First-principles data

the aqueous cleavage of the Si-O bond of Si(OSiH3)(OH)2-OSiH3 (a cluster model of SiO2) by water (helped by NH4⁺) (3 further explicit waters, etchant at 1 mol/L, an alternative to the lowest path found, associative path) was studied in r2SCAN-D4/SMD//B3LYP-D4 (remark: this method missed its lab check), where its largest free energy barrier at 25 °C measured from the reactants or any preceding minimum equals 80.0 kJ mol⁻¹. Within r2SCAN+rVV10, (Y, Nb) co-doped monoclinic HfO2 (P21/c) with 3.12% Y and 3.12% Nb on the cation sites (stress-free, one quasi-random Hf30YNbO64 cell) (remark: not checked against measurements) is found to have a Hill bulk modulus, B_H of 185 GPa and a shear modulus G (VRH) of 102 GPa. N on O's site in amorphous InGaZnO4 (at an O site originally bonded to Ga at 1.89 Å, Zn at 2.07 Å, In at 2.13 Å, Zn at 2.15 Å) was studied in DD-PBE0 (remark: a learned potential made the glass; not checked against measurements, and a related check on crystals missed; a single hole may be bound too weakly; one site in one model), where its (+/0) donor level below the conduction band equals 1.07 eV, its (0/-) acceptor level below the conduction band equals 1.01 eV, its (+/0) donor level above the valence band equals 2.36 eV and its (0/-) acceptor level above the valence band equals 2.42 eV. Within rev-vdW-DF2//r2SCAN+rVV10, AlMe3 adsorbed on bare α-MoO3(010) (coverage 0.77 per nm², intact) (remark: not checked against measurements; the gap nearly closes, so it's sensitive to the cell and method; at best metastable, as a reacted form is lower in r2SCAN+rVV10) is found to have an adsorption energy with respect to half a free trimethylaluminum dimer of -0.35 eV.